{"formula": "Ge4P5N3", "sg": "#146", "xc": "PET-OMAD-S (machine-learned potential)", "GH [GPa]": 42.48, "E_Hill [GPa]": 110.6, "Γ-point frequency of the computational cell's topmost phonon branch [1/cm]": 731.9, "Poisson's ratio (Voigt–Reuss–Hill average)": 0.302, "speed of sound (longitudinal, polycrystalline) [km s⁻¹]": 5.572, "polycrystalline transverse sound velocity [km s⁻¹]": 2.969}